Simulation summary

Formula	Symmetry	Functional	Result
lithium yttrium thallium oxide (LiY2TlO)	P4/mmm	r2SCAN meta-GGA	mean free path above which phonons carry half of the heat at 300 K (Boltzmann transport, r²SCAN) 17.1 nm; 4-phonon to total scattering rate ratio for heat-carrying modes (phonon BTE, r2SCAN, 300 K) 11.0 %
Lu2Ru2O7	Fd-3m	r2SCAN meta-GGA	mean free path above which phonons carry half of the heat at 300 K (Boltzmann transport, r²SCAN) 42.7 nm; 4-phonon to total scattering rate ratio for heat-carrying modes (phonon BTE, r2SCAN, 300 K) 13.0 %
GdBiTe3	R3m	r²SCAN+rVV10	mean free path above which phonons carry half of the heat at 300 K (Boltzmann transport, r²SCAN) 37.8 nm; 4-phonon to total scattering rate ratio for heat-carrying modes (phonon BTE, r2SCAN, 300 K) 6.5 %
scandium copper sulfide (Sc2CuS)	Cmcm	r2SCAN meta-GGA	mean free path above which phonons carry half of the heat at 300 K (Boltzmann transport, r²SCAN) 13.7 nm; 4-phonon to total scattering rate ratio for heat-carrying modes (phonon BTE, r2SCAN, 300 K) 9.2 %
calcium iron oxide (CaFe2O4)	Cmcm	r2SCAN meta-GGA	mean free path above which phonons carry half of the heat at 300 K (Boltzmann transport, r²SCAN) 15.5 nm; 4-phonon to total scattering rate ratio for heat-carrying modes (phonon BTE, r2SCAN, 300 K) 14.3 %
HgIn2GeAs4	I-42m	r²SCAN+rVV10	mean free path above which phonons carry half of the heat at 300 K (Boltzmann transport, r²SCAN) 52.0 nm; 4-phonon to total scattering rate ratio for heat-carrying modes (phonon BTE, r2SCAN, 300 K) 25.9 %
As1 In3 Te3	Cm	r2SCAN meta-GGA	mean free path above which phonons carry half of the heat at 300 K (Boltzmann transport, r²SCAN) 29.5 nm; 4-phonon to total scattering rate ratio for heat-carrying modes (phonon BTE, r2SCAN, 300 K) 24.1 %; κL(isotopically pure)/κL(natural) − 1 (r2SCAN, 300 K) 1.01 %
skutterudite CeRu4As12	-	r2SCAN meta-GGA	mean free path above which phonons carry half of the heat at 300 K (Boltzmann transport, r²SCAN) 39.6 nm; 4-phonon to total scattering rate ratio for heat-carrying modes (phonon BTE, r2SCAN, 300 K) 5.9 %
barium strontium yttrium oxide (BaSr2Y6O12)	P-6	r2SCAN meta-GGA	mean free path above which phonons carry half of the heat at 300 K (Boltzmann transport, r²SCAN) 9.1 nm; mean κ_lat at 300 K with no phonon–isotope scattering (r2SCAN phonon BTE) 2.97 W/mK; 4-phonon to total scattering rate ratio for heat-carrying modes (phonon BTE, r2SCAN, 300 K) 8.0 %
Ag1 In3 Sb2 Te2	P-4m2	r²SCAN+rVV10	mean free path above which phonons carry half of the heat at 300 K (Boltzmann transport, r²SCAN) 42.6 nm; 4-phonon to total scattering rate ratio for heat-carrying modes (phonon BTE, r2SCAN, 300 K) 29.0 %
strontium aluminum oxide (Sr5Al6O14)	Cmc21	r2SCAN meta-GGA	mean free path above which phonons carry half of the heat at 300 K (Boltzmann transport, r²SCAN) 32.1 nm; 4-phonon to total scattering rate ratio for heat-carrying modes (phonon BTE, r2SCAN, 300 K) 10.8 %
Ca2 Fe1 O6 Sb1	P21/m	r2SCAN meta-GGA	mean free path above which phonons carry half of the heat at 300 K (Boltzmann transport, r²SCAN) 25.5 nm; 4-phonon to total scattering rate ratio for heat-carrying modes (phonon BTE, r2SCAN, 300 K) 8.2 %
GdAlO3 perovskite	-	r2SCAN meta-GGA	mean free path above which phonons carry half of the heat at 300 K (Boltzmann transport, r²SCAN) 81.4 nm; 4-phonon to total scattering rate ratio for heat-carrying modes (phonon BTE, r2SCAN, 300 K) 4.6 %
cesium manganese telluride (Cs2MnTe2)	Ibam	r²SCAN+rVV10	mean free path above which phonons carry half of the heat at 300 K (Boltzmann transport, r²SCAN) 13.0 nm; 4-phonon to total scattering rate ratio for heat-carrying modes (phonon BTE, r2SCAN, 300 K) 11.3 %
tin telluride (Sn3Te4)	R-3m	r²SCAN+rVV10	mean free path above which phonons carry half of the heat at 300 K (Boltzmann transport, r²SCAN) 18.4 nm; 4-phonon to total scattering rate ratio for heat-carrying modes (phonon BTE, r2SCAN, 300 K) 8.0 %
As4 Ge1 Pb1 Zn2	I-4	r2SCAN meta-GGA	mean free path above which phonons carry half of the heat at 300 K (Boltzmann transport, r²SCAN) 195.6 nm; 4-phonon to total scattering rate ratio for heat-carrying modes (phonon BTE, r2SCAN, 300 K) 8.1 %
chalcopyrite CdSnAs2	-	r²SCAN+rVV10	mean free path above which phonons carry half of the heat at 300 K (Boltzmann transport, r²SCAN) 229.3 nm; four-phonon contribution to the total scattering rate of heat-carrying phonons at 300 K (dispersion-corrected r2SCAN) 21.2 %
Se1 Si1	Cmc21	r²SCAN+rVV10	mean free path above which phonons carry half of the heat at 300 K (Boltzmann transport, r²SCAN) 26.8 nm; 4-phonon to total scattering rate ratio for heat-carrying modes (phonon BTE, r2SCAN, 300 K) 15.3 %
La6Ge3N2	I4/mmm	r2SCAN meta-GGA	mean free path above which phonons carry half of the heat at 300 K (Boltzmann transport, r²SCAN) 4.6 nm; 4-phonon to total scattering rate ratio for heat-carrying modes (phonon BTE, r2SCAN, 300 K) 14.5 %
YMg2Cr3S8	R-3m	r2SCAN meta-GGA	mean free path above which phonons carry half of the heat at 300 K (Boltzmann transport, r²SCAN) 110.8 nm; 4-phonon to total scattering rate ratio for heat-carrying modes (phonon BTE, r2SCAN, 300 K) 5.9 %
CaGa2S4	P21/c	r2SCAN meta-GGA	mean free path above which phonons carry half of the heat at 300 K (Boltzmann transport, r²SCAN) 20.5 nm; 4-phonon to total scattering rate ratio for heat-carrying modes (phonon BTE, r2SCAN, 300 K) 16.4 %
CaBiTaO5	Pbca	r2SCAN meta-GGA	mean free path above which phonons carry half of the heat at 300 K (Boltzmann transport, r²SCAN) 5.7 nm; 4-phonon to total scattering rate ratio for heat-carrying modes (phonon BTE, r2SCAN, 300 K) 8.5 %
cesium praseodymium manganese telluride (CsPrMnTe3)	Cmcm	r²SCAN+rVV10	mean free path above which phonons carry half of the heat at 300 K (Boltzmann transport, r²SCAN) 11.2 nm; 4-phonon to total scattering rate ratio for heat-carrying modes (phonon BTE, r2SCAN, 300 K) 13.5 %
zinc manganese gallium selenide (ZnMnGa4Se8)	P-4	r²SCAN+rVV10	mean free path above which phonons carry half of the heat at 300 K (Boltzmann transport, r²SCAN) 102.2 nm; 4-phonon to total scattering rate ratio for heat-carrying modes (phonon BTE, r2SCAN, 300 K) 8.0 %